Task: estimate the DFT (LDA) result for Pd at the Cd position (PdCd) in CdTe (1 in 16) (remark: doubtful).
Answer: total magnetic moment per cell 0.249 μB and largest single-site spin moment (m_max) 0.062 μB

Task: estimate the HSE06+D3 result for a nanosheet of HfZrSSe3 (No. 8) (1 layer).
Answer: calculated band gap 1.3 eV

Q: What does SOGGA give for Ca substituting for Mg (site 1 of 4) in Mg9In2Al (P4/mmm) (1 in 36)?
A: The substitution energy E_sub is -0.1 eV.

Q: What does DFT-r2SCAN give for C at the B position (CB) (site 4 of 4) in W3CrB4 (No. 1) (1 in 16)?
A: The substitution energy E_sub is 2.3 eV.

Q: What does DFT-HSE06 give for a neutral Bi vacancy defect (VBi) in KBa2BiO (No. 123) (40-atom cell) (remark: doubtful)?
A: The total magnetic moment per cell is 0.250 μB and the largest single-site spin moment (m_max) is 0.004 μB.

Task: estimate the DFT-PBEsol result for a neutral Fe-on-Sn antisite defect (FeSn) in FeZnSnO4 (No. 74) (28-atom cell, from the pure elements).
Answer: ΔEf 0.4 eV

Q: What does MS-B86bl give for the (1 0 0) face of Hf6C3N2O (No. 12) (13.7 Å film)?
A: The E_vac − EF is 2.3 eV.

Q: What does DFT-r2SCAN give for SrPt2As2 (No. 14)?
A: The unit cell dimension a is 9.874 Å, the b-axis lattice constant is 4.533 Å, the lattice constant c is 8.961 Å, the density is 10.39 g cm⁻³, the mean NN distance is 2.634 Å and the β (conventional cell) is 90.50 degrees.

Task: estimate the WC result for Zr2Si (No. 140).
Answer: electronic DOS in a window of about ±0.4 eV centered on the Fermi energy 0.614 states/eV per atom

Q: What does DFT-r2SCAN give for Sn substituting for Pt (site 2 of 2) in FePt3 (P4/mmm) (1 in 24)?
A: The electronic DOS in a window of about ±0.4 eV centered on the Fermi energy is 0.660 states/eV per atom, the spin polarisation near the Fermi level is 3.05 %, the total magnetic moment per cell is 0.359 μB and the largest single-site spin moment (m_max) is 3.636 μB.

Task: estimate the DFT-r2SCAN result for NbNi2Si2 (I4/mmm).
Answer: electronic DOS in a window of about ±0.2 eV centered on the Fermi energy 0.536 states/eV per atom

Q: What does DFT-PBEsol give for ScCoNiGe2 (No. 119)?
A: The net spin moment is 0.2 μB/atom.

Q: What does DFT-r2SCAN give for Pb at the Co position (PbCo) in CsCl-type TiCo (1 in 16)?
A: The unit cell dimension a is 3.024 Å, the average bond length at the dopant site (8 nearest neighbors) is 2.761 Å and the volume change per atom is 3.666 %.

Q: What does DFT-r2SCAN give for Pb at the Sb position (PbSb) (site 1 of 3) in Ba2AgZn3Sb4 (No. 21) (1 in 12)?
A: The electronic DOS in a window of about ±0.4 eV centered on the Fermi energy is 0.236 states/eV per atom.

Task: estimate the BLYP result for the (0 1 0) face of Fe4Co4PtNi (No. 38) (3.6 Å film).
Answer: E_vac − EF 4.0 eV

Q: What does HSE12s give for the (110) surface of ZrTaIr2 (P4/mmm) (6.3 Å film)?
A: The electronic DOS in a window of about ±0.2 eV centered on the Fermi energy is 0.674 states/eV per atom.

Task: estimate the DFT-HSE06 result for a neutral As vacancy (site 2 of 2) in Sr8AuAs5 (I-4) (28-atom cell).
Answer: calculated largest eigenvalue gap in the neighborhood of the Fermi level 0.707 eV, calculated gap between the highest occupied and lowest unoccupied levels 0.224 eV, total magnetic moment per cell 1 μB and largest single-site spin moment (m_max) 0.100 μB

Q: What does SevenNet-0 (machine-learned potential) give for the (1 0 0) face of Sc4GeS3 (No. 139) (5.2 Å film)?
A: The surface energy σ is 0.5 J m⁻².

Task: estimate the DFT-r2SCAN result for a neutral Bi vacancy defect (VBi) in Ca2GaBi4 (No. 139) (28-atom cell).
Answer: mean outward NN displacement Δr around the defect -0.006 Å and displacement d_max of the most displaced host atom 0.081 Å

Task: estimate the rVV10 result for a neutral C vacancy defect (VC) (site 3 of 5) in MgC5P2H16O9Cl2 (No. 2) (70-atom cell, from the pure elements).
Answer: ΔEf 0.9 eV

Task: estimate the MACE-MPA-0 (machine-learned potential) result for WIrCo2 (No. 63).
Answer: shear modulus (VRH average) 160.3 GPa, E_VRH 410.0 GPa, Poisson's ratio (Voigt–Reuss–Hill average) 0.279, aggregate compressional wave velocity VP 5.696 km/s, S-wave velocity of the polycrystalline material 3.153 km/s and Debye temperature from elastic constants 448.0 K

Q: What does DFT-r2SCAN give for CdHgTe2 (Pmn21)?
A: The ΔEf is -0.3 eV per atom.

Task: estimate the DFT-PBEsol result for a neutral Ta-on-Hf antisite in Hf2TaNb3C6 (P-3m1) (36-atom cell, from the pure elements).
Answer: ΔEf 0.8 eV

Q: What does DFT-HSE06 give for Sc8Si4TeSe3 (No. 166)?
A: The calculated band gap is 0.0 eV.

Q: What does MS-B86bl give for neutral C at an interstitial site (C_i) in Cr5B2Ge (No. 140) (32-atom cell, from the pure elements) (remark: doubtful: it includes the strain energy of another functional's geometry)?
A: The ΔEf is 2.0 eV.

Task: estimate the DFT-HSE06 result for a neutral Sn vacancy defect (VSn) (next to 1 Ge and 3 Si) in Si3Ge2Sn (No. 6) (24-atom cell, from the pure elements) (remark: doubtful: it includes the strain energy of another functional's geometry).
Answer: ΔEf 1.9 eV

Task: estimate the r²SCAN+rVV10 result for neutral interstitial S (S_i) in RbFeS2O8 (No. 147) (36-atom cell) (remark: not the ground state).
Answer: calculated gap between the highest occupied and lowest unoccupied levels 0.673 eV

Task: estimate the BEEF-vdW result for Nb4InC2Bi (No. 187).
Answer: electronic DOS in a window of about ±0.2 eV centered on the Fermi energy 0.491 states/eV per atom

Task: estimate the DFT (LDA) result for the (11-20) surface of Co2PdNi4 (R-3m) (6.3 Å film).
Answer: electronic DOS in a window of about ±0.2 eV centered on the Fermi energy 1.542 states/eV per atom, spin polarisation near the Fermi level -77.68 % and largest single-site spin moment (m_max) 1.930 μB

Task: estimate the LAK result for the (1 0 0) face of Tl3SeF (No. 11) (15.2 Å film).
Answer: electron affinity 3.0 eV

Task: estimate the DFT-r2SCAN result for Zr5ZnSb3 (No. 193).
Answer: electronic DOS in a window of about ±0.4 eV centered on the Fermi energy 0.478 states/eV per atom

Q: What does DFT-HSE06 give for the (1 0 1) face of RhNi2Zn3 (No. 123) (8.3 Å film)?
A: The calculated band gap is 0.0 eV.